| formula | space group | system | method | WF [eV] |
|---|---|---|---|---|
| trigonal ZrMo2SiC4(11-20) | #156 | 3.4 Å thin film | AM05 | 3.4 |
| ZrAu2Ga | - | (110) film, about 9 Å thick, with Ag for the outermost Au | DFT (PBEsol) | 4.4 |
| monoclinic Ir3Se2Te4(110) | #12 | 11.6 Å thin film | DFT-LDA | 5.1 |
| cubic Li2CdSb(110) | #225 | 4.7 Å thin film | MS-PBEl | 3.5 |
| orthorhombic Ag3Sn(100) | #44 | 9.4 Å thin film | DFT-LDA | 4.4 |
| tetragonal Hf2RuRh(110) | #123 | 4.5 Å thin film | r2SCAN meta-GGA | 4.1 |
| tetragonal YAlSi(110) | #109 | 5.7 Å thin film | HSEsol | 3.9 |
| tetragonal Mg2RhAu(110) | #123 | 13.7 Å thin film | DFT (PBEsol) | 4.4 |